BaAu5 (P6/mmm, #191) by LDA → density of states within about 0.2 eV of the Fermi level 0.444 states/eV per atom
Hf4PtSi3 (Pm, #6) by r2SCAN → density of states within about 0.2 eV of the Fermi level 0.528 states/eV per atom
Ga3AlN2As2 (Cmm2, #35), under biaxial strain of +1% in the (001) plane by PBE → density of states within about 0.2 eV of the Fermi level 0.107 states/eV per atom
Ni4AgCuSn2 (R-3m) by revPBE → density of states within about 0.2 eV of the Fermi level 0.607 states/eV per atom
ordered W0.6Mo0.4 (C2/m, #12) by PBEsol → density of states within about 0.2 eV of the Fermi level 0.524 states/eV per atom
ZrWN2 (P-6m2, #187) by r2SCAN → density of states within about 0.2 eV of the Fermi level 0.386 states/eV per atom, mean Fermi velocity 5.981 10⁵ m/s
YCu (Pm-3m), on the lattice of YZn by optB86b-vdW → density of states within about 0.2 eV of the Fermi level 0.625 states/eV per atom, mean Fermi velocity 5.517 10⁵ m/s
LiBTe2 (P3m1, #156) by LDA → density of states within about 0.2 eV of the Fermi level 0.337 states/eV per atom, mean Fermi velocity 3.999 10⁵ m/s
FePdNiPt (P4/mmm, #123), under biaxial strain of +2.4% in the (001) plane by PBEsol → density of states within about 0.2 eV of the Fermi level 0.959 states/eV per atom, spin polarisation near the Fermi level -55.43 %, largest spin moment on one atom 3.093 μB, energy relative to the unstrained cell 11.26 meV/atom, mean in-plane stress, positive in tension 5.436 GPa
NaAg (Fd-3m, #227) by PW91 → density of states within about 0.2 eV of the Fermi level 0.302 states/eV per atom, mean Fermi velocity 8.984 10⁵ m/s
TaWSSe3 (P3m1, #156), under biaxial strain of +0.75% in the (0001) plane by PBE → density of states within about 0.2 eV of the Fermi level 0.441 states/eV per atom
AgBiPCl (Pm, #6), external pressure of 1.5 GPa by LDA (remark: doubtful) → density of states within about 0.2 eV of the Fermi level 0.194 states/eV per atom
NbTa2C3 (P-62m, #189), external pressure of 10 GPa by WC → density of states within about 0.2 eV of the Fermi level 0.799 states/eV per atom
Mg6As3Bi (R-3m, #166), under biaxial strain of +0.75% in the (0001) plane by rSCAN → density of states within about 0.2 eV of the Fermi level 0.094 states/eV per atom
Ag2Hf2O5 (P4/mmm, #123), cell parameters taken from Na2Hf2O5 by LDA (remark: doubtful) → density of states within about 0.2 eV of the Fermi level 0.091 states/eV per atom
WCo2 (P-3m1, #164) by PBE → density of states within about 0.2 eV of the Fermi level 1.318 states/eV per atom, mean Fermi velocity 2.831 10⁵ m/s, spin polarisation near the Fermi level -42.21 %, largest spin moment on one atom 1.294 μB